Simulation summary

Cu self-adatom on Cu(100) with 25 at.% Pb in the outermost layer; RPBE (remark: not checked against measurements; the adatom is metastable, as it's lower once it enters or rearranges the surface; the added element's arrangement is assumed); hopping diffusion barrier in the easiest direction 0.356 eV; barrier for exchange with a surface atom 0.240 eV
the product complex of the gas-phase protolysis CoCp2 + N2H4 → Co(NH2NH)Cp + CpH, doublet; r²SCAN-D4//ωB97X-D3(BJ) (remark: not checked against measurements); enthalpy at 298 K relative to the separated reactants 73.6 kJ/mol
pair of neutral Hg atoms in vacuum, lowest-energy state found, ratio of the interatomic potential to the unscreened nuclear repulsion; scalar-relativistic r²SCAN (remark: not checked against measurements); screening function (0.45 Å apart) 0.0406; screening function (0.5 Å apart) 0.0314; screening function (0.6 Å apart) 0.0198; screening function (0.7 Å apart) 0.0131; screening function (0.8 Å apart) 0.00886; screening function (0.9 Å apart) 0.00611
InAs (F4̄3m), coherent twin boundary with (111) as the twin plane, rotation twin, p = 10×10²⁰ cm⁻³; PBEsol on r²SCAN geometries (remark: not checked against measurements); fault energy 15.6 mJ/m²
amorphous phase of In-Ga-Zn-O with 1:4:1 cation stoichiometry, Ga atom (bonded to 4 O; 2.45 Å from the defect) at interstitial H (charge +1; as a hydroxyl; nearest metals In at 2.4 Å, Ga at 2.5 Å, Ga at 2.6 Å, Ga at 2.8 Å and Ga at 3.0 Å); LAK on r²SCAN geometries (remark: such values missed their lab check; a learned potential made the glass); quadrupole coupling C_Q of ⁷¹Ga -10.8 MHz
gaseous Al(AsH3)⁻, triplet, anion of: (arsine)aluminium; ωB97X-D3(BJ); zero-point energy 0.597 eV; lowest harmonic wavenumber 201 cm-1; highest harmonic wavenumber 2085 cm-1
alpha-Al₂O₃ (R3̄c), Y replacing Al (Y(Al)); r²SCAN with HSE06 band edges; highest stable charge 1 e; lowest stable charge 0.00 e
Cl-terminated Si₀.₅Ge₀.₅(100)-(2×1) surface with one Cl per dimer atom, etch step (*Si)2GeCl2 + Cl(g) → (*Si)GeCl3 + *Si• (Cl• breaking the Ge-Si back bond, from the Ge side; once the site has reacted with 1 Cl2), initial bond lengths at one Ge site: Ge–Cl 2.14 and 2.24 Å, Ge–Si 2.37 and 2.46 Å, cell area 1.22 nm²; r²SCAN+rVV10 (remark: not checked against measurements; includes the strain of a crowded layer; one random arrangement of the alloy; without the halogen atom's spin-orbit coupling); adsorption energy before reaction (negative if bound) -0.29 eV
Ru (P6₃/mmc), under [0001] uniaxial compressive stress; RPBE; true compressive stress (at 12% compressive strain) 63.0 GPa; true compressive stress (at 14% compressive strain) 66.0 GPa; true compressive stress (at 16% compressive strain) 64.5 GPa; true compressive stress (at 18% compressive strain) 47.2 GPa
Si(100)-(2×1) with two H atoms per dimer, one at each end, Si atom (in SiH3; bonded to 3 H, and to Si of the surface) of the adsorbed product of the step Si-H* + SiH3(NiPr2) → Si-SiH3* + HNiPr2, at a coverage of 0.85/nm²; r²SCAN ΔSCF on r²SCAN+rVV10 geometries (remark: not checked against measurements; the product may have lower forms); core-level Si 2p3/2 binding-energy shift (relative to Si bonded to 3 H and N in gaseous SiH3(NiPr2)) -1.61 eV; initial-state part of the Si 2p3/2 shift (relative to Si bonded to 3 H and N in gaseous SiH3(NiPr2)) 0.38 eV; final-state (screening) part of the Si 2p3/2 shift (relative to Si bonded to 3 H and N in gaseous SiH3(NiPr2)) -1.99 eV
gas-phase reaction PhEt → cyclo[C(CH2)CHCHCHCHCH] + CH3, PhEt: ethylbenzene; a collision-limit estimate on ωB97M(2)//PBE0-D3(BJ) with Lindemann falloff (remark: not checked against measurements); log10 of an upper bound on the rate constant in s⁻¹ (300 °C, in 100 Pa of N2) -11.9
Ge:N (Fd-3m, 3.12 at.% substitutional, N_N = 1.4×10²¹ cm⁻³), neutral dopants in a periodic supercell, undoped r2SCAN lattice parameters, without SOC, CBM taken at L; r2SCAN meta-GGA (remark: not checked against measurements); theoretical mean energy of the impurity band in the gap (above the valence band edge) 0.35 eV; theoretical bottom of the impurity band in the gap (above the valence band edge) -0.38 eV; theoretical top of the impurity band in the gap (above the valence band edge) 0.61 eV; filling of the impurity band in the gap 50 %; share on N of the impurity band in the gap 11 %; share on N's neighbors of the impurity band in the gap 30 %
β-Ga2O3 (C2/m) with Hf on 8.33% of the Ga sites (3.2×10²¹ cm⁻³), periodic array of neutral dopants, site beside 6 O, at the undoped r2SCAN lattice, no spin-orbit coupling; HSE06 on r²SCAN geometries (remark: not checked against measurements); Fermi level above the conduction band edge (undoped host with as many electrons in rigid bands) 1.933 eV; density of states at the Fermi level (undoped host with as many electrons in rigid bands) 3.4e+21 per eV per cm³
clean (0001) surface of cobalt, surface Co atom (bonded to 9 Co, and to O of the adsorbate; 0.2 Å above the adsorbate-free surface's top heavy atom; one of 6 alike) beside reacted MeSO3H (split into CH3O2S (on Co) and OH (on Co)), at a coverage of 1.19/nm²; r²SCAN ΔSCF on r²SCAN+rVV10 geometries (remark: its lab check passed, but had no case like this; other products may be lower; about the mean of a spin-split line); core-level Co 2p3/2 binding-energy shift (relative to the substrate's own line) -0.14 eV; initial-state part of the Co 2p3/2 shift (relative to the substrate's own line) -0.14 eV; final-state (screening) part of the Co 2p3/2 shift (relative to the substrate's own line) 0.00 eV
SiHI* → SiH* + I* on C49 TiSi₂(021) (Si-terminated, a < c < b setting); harmonic transition-state theory on r²SCAN+rVV10//rev-vdW-DF2 (remark: the same calculation in rev-vdW-DF2 missed its lab check on barriers); log10 of the forward rate constant in s⁻¹ (200 °C) 10.0; log10 of the forward rate constant in s⁻¹ (300 °C) 10.5; log10 of the forward rate constant in s⁻¹ (400 °C) 10.8; log10 of the backward rate constant in s⁻¹ (300 °C, per site at unit coverages) 3.2
TS2 (aqueous Si–Ge cleavage by H₂F₃⁻, Si(GeH₃)(OH)₂-GeH₃ cluster model of SiGe), 3 further explicit waters, etchant at 1 mol/L, associative path; at this point: 2 H transfers; ωB97M-V/SMD//B3LYP-D4; Si-Ge Wiberg bond order (bond to the leaving group) 0.89; intrinsic atomic orbital charge on the central Si 1.23 e; intrinsic atomic orbital charge on the leaving Ge 0.13 e
the gas-phase dissociative electron attachment e⁻ + SiH2Me2 → SiHMe2 + H⁻; PBE0-D3(BJ)//ωB97X-D3(BJ) (remark: not checked against measurements); thermochemical threshold energy at 0 K 3.18 eV
gas-phase ion-pair formation e⁻ + WCl5(SMe2) → WCl4(SMe2)⁺ + Cl⁻ + e⁻; PBE0-D3(BJ)//ωB97X-D3(BJ) (remark: not checked against measurements); thermochemical threshold energy at 0 K 6.57 eV
amorphous In-Ga-Zn oxide (In:Ga:Zn = 1:3:2), Zn atom (bonded to 5 O; 2.90 Å from the defect) at an O vacancy holding one H (charge +1; as H on metal; the missing O was bonded to 1 In and 3 Ga; nearest metals Ga at 1.6 Å, Ga at 2.3 Å, In at 2.4 Å, Ga at 2.5 Å and Ga at 3.1 Å); HSE06 on r²SCAN geometries (remark: such values missed their lab check; a learned potential made the glass); quadrupole coupling C_Q of ⁶⁷Zn -18.8 MHz
methylated amorphous SiO₂ as a model for SiOCH, with 2.8 Si–CH₃ nm⁻² and 1.4 OH nm⁻², pinacolborane adsorbed, supercell area of 1.45 nm²; r²SCAN+rVV10 (remark: one patch of a glass that a learned potential made; the slab may have a lower form); shortest distance from the molecule's O to the surface's H 1.82 Å; net Bader charge of the adsorbed molecule 0.02 e
bare platinum(111), reaction Ru(dmbd)(CO)3 → Ru(dmbd)(CO)2* + CO* (Ru(dmbd)(CO)3 = tricarbonyl(2,3-dimethylbutadiene)ruthenium), supercell area of 1.07 nm²; rev-vdW-DF2//r²SCAN+rVV10 (remark: r2SCAN+rVV10 missed its lab check on barriers; its electronic state is in doubt; the adsorbed molecule has a nearly broken bond); activation barrier (from the adsorbed state) 0.17 eV
gas-phase dissociative electron attachment e⁻ + AuMe2 → AuMe + CH3⁻; PBE0-D3(BJ)//ωB97X-D3(BJ) (remark: not checked against measurements); thermochemical threshold energy at 0 K 1.20 eV
polar orthorhombic (Pca21) Hf₀.₅Zr₀.₅O₂ with Gd on 3.12% of the cation sites and Ta on 3.12% of the cation sites, fully relaxed (zero stress), one Hf₁₅Zr₁₅GdTaO₆₄ SQS realization, single ferroelectric domain, Voigt axes 1 ∥ long lattice vector and 3 ∥ P counted from fluorite; r2SCAN meta-GGA (remark: not checked against measurements); elastic constant C44 90 GPa; elastic constant C55 85 GPa; elastic constant C66 126 GPa
MgCl₂ surface with (101̄4) orientation, reaction Mg* + Cl* + H(Me2amd)(g) → Mg(Me2amd)* + HCl(g) (Me2amd = N,N'-dimethylacetamidinate) at a top Mg atom (originally bonded to 5 Cl), cell area 1.56 nm²; HSE06-D3(BJ)//r²SCAN+rVV10 (remark: not checked against measurements); reaction energy of the ligand's uptake 0.41 eV